W2CoAl3 in R-3m / r²SCAN / DOS near E_F (about ±0.2 eV): 0.280 states/eV per atom
Ti6Ge2Pt in P-62m / r2SCAN-L / DOS near E_F (about ±0.2 eV): 0.960 states/eV per atom
rhombohedral Ge2Si7C in R3m, no. 160 / r²SCAN / DOS near E_F (about ±0.2 eV): 0.037 states/eV per atom
tetragonal In3CuRh in I4mm, no. 107 / r²SCAN / DOS near E_F (about ±0.2 eV): 0.406 states/eV per atom
Mn2Fe2Pt3 in Cm, on the lattice of Mn2Fe2Co3 / r²SCAN / DOS near E_F (about ±0.2 eV): 0.739 states/eV per atom / spin polarization near E_F: 9.49 % / max. atomic spin moment m_s: 3.274 μB
tetragonal BiIn3Te4 in I4/mmm, no. 139 / PBEsol (remark: doubtful) / DOS near E_F (about ±0.2 eV): 0.547 states/eV per atom
hexagonal Ni3Sb in P6_3/mmc, no. 194, 15 GPa / PBEsol / DOS near E_F (about ±0.2 eV): 0.697 states/eV per atom
orthorhombic rhodium monoarsenide (RhAs) in Pnma, no. 62, ε_[001] = +1.6%, uniaxial / PBEsol / DOS near E_F (about ±0.2 eV): 0.478 states/eV per atom / E_strained − E_unstrained: 1.754 meV per atom / uniaxial tensile stress (negative in compression): 2.316 GPa
tetragonal CrWV6 in P4/mmm, no. 123 / OFR2 / DOS near E_F (about ±0.2 eV): 1.462 states/eV per atom
monoclinic Sn2CdNa6 in C2/m, no. 12, 6 GPa / r²SCAN / DOS near E_F (about ±0.2 eV): 0.113 states/eV per atom
orthorhombic GaZnTiMg in Pmmm, no. 47 / HSE12 / DOS near E_F (about ±0.2 eV): 0.274 states/eV per atom / mean Fermi velocity ⟨v_F⟩: 7.640 10⁵ m/s
hexagonal Ni2ZrGe in P6_3/mmc, no. 194, +1.6% biaxial strain parallel to (0001) / r²SCAN / DOS near E_F (about ±0.2 eV): 0.654 states/eV per atom / E_strained − E_unstrained: 7.809 meV per atom / mean in-plane stress (negative in compression): 5.527 GPa
β1-trinickel silicide, shear strain of +1.2% between the [110] and [001] directions / r²SCAN / DOS near E_F (about ±0.2 eV): 0.548 states/eV per atom / mean Fermi velocity ⟨v_F⟩: 1.571 10⁵ m/s / E_strained − E_unstrained: 0.704 meV per atom / shear stress component: 1.799 GPa
orthorhombic manganese tetraboride (MnB4) in Immm, no. 71, -2.4% biaxial strain parallel to (100) / v2-sregTM / DOS near E_F (about ±0.2 eV): 0.115 states/eV per atom / spin polarization near E_F: -27.13 % / max. atomic spin moment m_s: 0.612 μB
cubic strontium nickelate / HSE12s / DOS near E_F (about ±0.2 eV): 0.217 states/eV per atom
hexagonal SnGaLa in P6/mmm, no. 191 / r²SCAN / DOS near E_F (about ±0.2 eV): 0.316 states/eV per atom
monoclinic Al5Ag3IrRu in Cm, no. 8 / r²SCAN / DOS near E_F (about ±0.2 eV): 0.300 states/eV per atom
tetragonal Ga6ScY in P4/mmm, no. 123 / LDA / DOS near E_F (about ±0.2 eV): 0.384 states/eV per atom
Nb3InC in Cmcm / PBEsol / DOS near E_F (about ±0.2 eV): 0.512 states/eV per atom
monoclinic Ni2Zr3HfGe2Si2 in Cm, no. 8, 10 GPa / PBEsol / DOS near E_F (about ±0.2 eV): 0.554 states/eV per atom
rhombohedral Ga3Ni4Mg in R-3m, no. 166 / PBEsol / DOS near E_F (about ±0.2 eV): 0.462 states/eV per atom
trigonal Pt7Co2 in P-31m, no. 162 / rMS-RPBEl / DOS near E_F (about ±0.2 eV): 0.846 states/eV per atom / spin polarization near E_F: -9.96 % / max. atomic spin moment m_s: 2.165 μB
orthorhombic Rh8MoTa in Cmmm, no. 65, +1% biaxial strain parallel to (001) / PBEsol / DOS near E_F (about ±0.2 eV): 1.120 states/eV per atom / E_strained − E_unstrained: 3.294 meV per atom / mean in-plane stress (negative in compression): 3.651 GPa
hexagonal PtCo4Fe in P6/mmm, no. 191, shear strain of +3% between the [0001] and [11-20] directions / PBEsol / DOS near E_F (about ±0.2 eV): 0.800 states/eV per atom / spin polarization near E_F: -65.44 % / max. atomic spin moment m_s: 2.677 μB / E_strained − E_unstrained: 1.728 meV per atom / shear stress component: 1.613 GPa
tetragonal Ru3V2Y in P4/mmm, no. 123, 6 GPa / PBEsol / DOS near E_F (about ±0.2 eV): 0.892 states/eV per atom
tetragonal AlAu2Cu5 in I4/mmm, no. 139, keeping the Cu5Zn2Al lattice / vdW-DF3-opt2 / DOS near E_F (about ±0.2 eV): 0.271 states/eV per atom
Hf6CN2 in P-31m, -1% biaxial strain in the (10-10) plane / HSE06 / DOS near E_F (about ±0.2 eV): 0.591 states/eV per atom / E_strained − E_unstrained: 4.209 meV per atom / mean in-plane stress (negative in compression): -4.289 GPa
tetragonal Co2CrGe in P4/mmm, no. 123 / PBEsol+SOC / DOS near E_F (about ±0.2 eV): 0.511 states/eV per atom / max. atomic spin moment m_s: 2.070 μB / max. abs. orbital moment on a single atom: 0.020 μB
cubic InRhFeHf in F-43m, no. 216, keeping the HfFeRhAl lattice / LDA (VWN) / DOS near E_F (about ±0.2 eV): 0.180 states/eV per atom / mean Fermi velocity ⟨v_F⟩: 3.194 10⁵ m/s / max. atomic spin moment m_s: 0.000 μB
La2MnIr3As4 in P-4m2 / PBEsol / DOS near E_F (about ±0.2 eV): 0.506 states/eV per atom / spin polarization near E_F: 11.68 % / max. atomic spin moment m_s: 3.133 μB
trigonal AlIn2As2Sb in P-3m1, no. 164, -1.5% biaxial strain parallel to (0001) / AM05 / DOS near E_F (about ±0.2 eV): 0.460 states/eV per atom
tetragonal AlIr5 in P4/mmm, no. 123 / HSE06 / DOS near E_F (about ±0.2 eV): 0.450 states/eV per atom